Calculated properties

thermal ALD Mo on Mo(321), pulse sequence MoCl₅ → O₂ → H₂, doses: 10 Pa for 2 s then 100 Pa for 10 s then 100 Pa for 10 s, with 5 s purges; a mean-field microkinetic model on r2SCAN+rVV10//rev-vdW-DF2 (worse than guessing on published processes) (remark: this model missed its lab check; every site acts as a step edge in the model; saturation is unsure, as dense layers rebuild the surface; no growth of Mo, with solid MoO2 favoured; that may be false, as this functional puts deposition too far uphill); net Mo growth per cycle (100 °C) 0.00 atoms/nm²; net Mo growth per cycle (200 °C) 0.00 atoms/nm²; net Mo growth per cycle (300 °C) 0.00 atoms/nm²